compound, theory, remark, frequency per pathway of exchange descent at the step edge at 25 °C [s⁻¹], frequency per pathway of exchange descent at the step edge at 100 °C [s⁻¹], frequency per pathway of exchange descent at the step edge at 250 °C [s⁻¹], frequency per pathway of exchange descent at the step edge at 400 °C [s⁻¹]
single Mn adatom at a type-A step edge (square microfacet) of Pd(111), transition-state theory on PBEsol, "the same calculation in r2SCAN+rVV10 missed its lab check on barriers; the prefactor is assumed, and may be tenfold off", 1.9e+07, 2e+08, 3e+09, 1.3e+10
"single Al adatom at an Ti-substituted A-type step of Al(111), with every second edge atom replaced by Ti", transition-state theory on r²SCAN+rVV10 with PBEsol's prefactor, "this method missed its lab check on barriers; probably depends on the cell's size; the slab's magnetism may be an artefact; the added element's arrangement is assumed; the prefactor is assumed, and may be tenfold off; only a scale, as the barrier is under 3 kT", 9e+11, 1.4e+12, 2.2e+12, 2.9e+12
isolated In adatom at a close-packed step edge of Cu(100), transition-state theory on RPBE with r²SCAN+rVV10's prefactor, "the same calculation in r2SCAN+rVV10 missed its lab check on barriers; the prefactor is assumed, and may be tenfold off", 8900, 430000, 3.5e+07, 4.1e+08
isolated Ti adatom at the B-type step (triangular microfacet) on Ir(111), transition-state theory on RPBE with r²SCAN+rVV10's prefactor, "the same calculation in r2SCAN+rVV10 missed its lab check on barriers; the prefactor is assumed, and may be tenfold off", 10, 2100, 940000, 2.8e+07
single Ru adatom at a B step (with a triangular microfacet) of fcc Co(111), transition-state theory on RPBE, "the same calculation in r2SCAN+rVV10 missed its lab check on barriers; the prefactor is assumed, and may be tenfold off", 2e+09, 8e+09, 3.9e+10, 9.4e+10
isolated Ir adatom at the B-type step (triangular microfacet) on Pt(111), transition-state theory on RPBE with PBEsol's prefactor, "the same calculation in r2SCAN+rVV10 missed its lab check on barriers; functionals disagree on its spin; the prefactor is assumed, and may be tenfold off", 51000, 1.8e+06, 1e+08, 9.7e+08
single Nb adatom at a type-A step edge (square microfacet) of Ru(0001), transition-state theory on r²SCAN+rVV10 with PBEsol's prefactor, "this method missed its lab check on barriers; the slab's magnetism may be an artefact; the prefactor is assumed, and may be tenfold off", 7.3e+07, 6e+08, 6.7e+09, 2.6e+10
isolated Zr adatom at a close-packed step edge of Ag(100), transition-state theory on r²SCAN+rVV10, "this method missed its lab check on barriers; the adatom is metastable, as it's lower once it enters or rearranges the surface; functionals disagree on its spin; the prefactor is assumed, and may be tenfold off", 8.4e+08, 4.3e+09, 2.8e+10, 7.8e+10
a single Ru adatom at a B step (with a triangular microfacet) of Au(111), transition-state theory on PBEsol with r²SCAN+rVV10's prefactor, "the same calculation in r2SCAN+rVV10 missed its lab check on barriers; the adatom is metastable, as it's lower once it enters or rearranges the surface; the prefactor is assumed, and may be tenfold off; only a scale, as the barrier is under 3 kT", 6.9e+11, 8.7e+11, 1.1e+12, 1.3e+12
single Ni adatom at a type-A step edge (square microfacet) of Hf(0001), transition-state theory on r²SCAN+rVV10 with PBEsol's prefactor, "this method missed its lab check on barriers; the slab's magnetism may be an artefact; the prefactor is assumed, and may be tenfold off", 0.13, 65, 75000, 3.7e+06
a single Ni adatom at a B step (with a triangular microfacet) of Zr(0001), transition-state theory on RPBE with PBEsol's prefactor, "the same calculation in r2SCAN+rVV10 missed its lab check on barriers; the adatom is metastable, as it's lower once it enters or rearranges the surface; the program warned about an electronic state; the slab's magnetism may be an artefact; the prefactor is assumed, and may be tenfold off", 1.6e+06, 3e+07, 8.4e+08, 5.4e+09
a single Ti adatom at an A step (with a square microfacet) of Os(0001), transition-state theory on RPBE with r²SCAN+rVV10's prefactor, "the same calculation in r2SCAN+rVV10 missed its lab check on barriers; the prefactor is assumed, and may be tenfold off", 0.00072, 1.0, 4100, 410000